Calculated properties

Crystal & Space group & Method & Remark & ΔHf [eV/atom] \\
\hline
AlWTaTi & F-43m & r²SCAN & - & -0.22 \\
SrAuAl3 & I4mm & DFT-LDA & - & -0.55 \\
Zn3AuSc3Si2 & P-62m & GGA-PBEsol & - & -0.72 \\
Hg5MgS2Te4 & P3m1 & vdW-DF2 & - & -0.14 \\
AlGa3AsP3 & Pmm2 & PET-MAD-S 1.6 (machine-learned potential) & - & -0.54 \\
Ta2Sn & I4/mmm & HSE & doubtful: it includes the strain energy of another functional's geometry & -0.10 \\
BAl3P3As & Pm & r2SCAN+SOC & - & -0.44 \\
ZnGa2HfN4 & I-42m & r²SCAN & - & -0.82 \\
AlGaZn2Zr2 & P-6m2 & r²SCAN & - & -0.53 \\
ordered HgSe0.625Te0.375 & P3m1 & DFT-LDA & doubtful: it includes the strain energy of another functional's geometry & -0.14 \\
GeSi3C3Sn & Pm & DFT-LDA & doubtful: it includes the strain energy of another functional's geometry & 0.28 \\
Pb3SrS4 & Pm-3m & r²SCAN & - & -1.14 \\
Na4H2O2BrCl & Pm & GGA-PBEsol & - & -1.52 \\
Al3GaN2As2 & Cm & DFT-LDA & - & -0.66 \\
Mg2Sr4SbAs3 & Cm & PET-OMat-S (machine-learned potential) & - & -1.02 \\
AuAlSiSe4 & I-4 & AM05 & - & -0.44 \\